We ran VASP (PBEsol with hybrid band edges) on Ga-doped Ge with a doping level of 10^19.75 cm⁻³ and a growth temperature of 900 °C and found that its log10 of the holes per cm³ is 19.75, its log10 of the compensating charge per cm³ is 12.35, its log10 of the solubility per cm³ is 20.67 and its supersaturation is -0.597 eV. We ran our DFT code (r2SCAN) on GaSb grown in a hydrogen ambient (10^−2.5 bar, 700 °C, anion share 0.5) with Zn at a doping level of 10^19.7 cm⁻³ and given a post-growth anneal at 375 °C and found that its log10 of the holes per cm³ is 19.71, its log10 of the compensating charge per cm³ is 13.06, its log10 of the solubility per cm³ is 20.72 and its supersaturation is -0.633 eV. When GaAs with 30% GaP, doped with 10^18.9 cm⁻³ Mg, grown at 1000 °C with anion share 0.5 and 10^−1 bar of hydrogen, annealed at 475 °C is calculated with VASP (PBEsol with hybrid band edges), the log10 of the holes per cm³ is 18.83, the acceptor level is 0.0260 eV and the supersaturation is -0.0195 eV. When 10^20.7 cm⁻³ Nb-doped WS<sub>2</sub> from growth at 1000 °C and anion share 0.75 is calculated with VASP (PBEsol), the log10 of the holes per cm³ is 20.70, the log10 of the solubility per cm³ is 20.84 and the supersaturation is -0.110 eV. We ran VASP (PBEsol) on boron-doped 4H-SiC with a doping concentration of 10^18.35 cm⁻³, annealed at 1600 °C after growth at 2100 °C, an anion share of 1 and a hydrogen pressure of 10^−4 bar (remark: hydrogen from H2 or its compound with the anion, whichever gives it the lower chemical potential) and found that its log10 of the holes per cm³ is 17.69, its acceptor level is 0.160 eV, its log10 of the solubility per cm³ is 20.04 and its supersaturation is -0.982 eV. When 10^18 cm⁻³ Na-doped CdTe from growth at 600 °C and anion share 1 is calculated with VASP (PBEsol), the log10 of the holes per cm³ is 17.86. We ran VASP (PBEsol) on ZnTe, doped with 10^17.35 cm⁻³ Li and 10^19.5 cm⁻³ S, grown at 1000 °C with anion share 1 and found that its log10 of the holes per cm³ is 19.50, its log10 of the compensating charge per cm³ is 15.19 and its supersaturation is -0.320 eV. When SnSe, doped with 10^20.2 cm⁻³ Na, grown at 700 °C with anion share 0.6 is calculated with HSE (33% exact exchange) defect energies in mass action, the log10 of the holes per cm³ is 20.18, the log10 of the solubility per cm³ is 20.08 and the supersaturation is 0.0531 eV. When 10^18.1 cm⁻³ Cd-doped InSe from growth at 650 °C and anion share 1 is calculated with VASP (PBEsol with hybrid band edges), the log10 of the holes per cm³ is 16.01. When GaAs, doped with 10^15.4 cm⁻³ C, grown at 480 °C with anion share 0.8 is calculated with VASP (PBEsol), the log10 of the holes per cm³ is 16.42 and the supersaturation is 1.12 eV. We ran VASP (PBEsol with hybrid band edges) on AlSb grown in a hydrogen ambient (10^−1 bar, 900 °C, anion share 1) with Zn at a doping level of 10^19.76 cm⁻³ and given a post-growth anneal at 450 °C and found that its log10 of the holes per cm³ is 19.72, its log10 of the solubility per cm³ is 20.31 and its supersaturation is -0.215 eV. When CuI, doped with 10^16 cm⁻³ S, grown at 350 °C with anion share 0.69 is calculated with VASP (PBEsol with hybrid band edges), the log10 of the holes per cm³ is 19.05, the acceptor level is 0.327 eV, the log10 of the solubility per cm³ is 18.19 and the supersaturation is -0.138 eV.